formula, symmetry, system, theory, remark, result
Mo₇RuN₈, P3̄m1, (0001) in-plane biaxial strain of -0.5%, PBEsol, -, calculated energy band gap 0.00 eV
AuAgSc2, Fm-3m, -, MACE-MPA-0 (machine-learned potential), -, volume 20.1 Å³ per atom
MnCoPd₃Ni₃, Pmm2, -, r2SCAN, -, calculated energy band gap 0.00 eV
AgCuMn2As2, Pm, +1.5% uniaxial strain along [100], PBE, -, longest As bond length in the first coordination shell 2.852 angstrom; ⟨ε⊥⟩ -0.418 %
Cu₂CdSnO₄, P3̄m1, under 15 GPa, PBEsol, -, volume 12.7 Å³ per atom
SnO2, P3121, -, PBE, -, lowest zone-center optical phonon frequency (negative if imaginary) 96.31 1/cm
Sr₂HfTiO₆, I4/m, "-1.5% (001) biaxial strain, out-of-plane dimension fixed", PBEsol, doubtful, electron effective mass m* 0.78 m₀
MnNiPI, P3m1, -, PBEsol, -, D(E) averaged from about 0.2 eV below to about 0.2 eV above EF 0.548 states/eV per atom; average vF 2.955 10⁵ m/s; spin polarization near the Fermi level 52.91 %; max. atomic spin moment ms 3.368 Bohr magnetons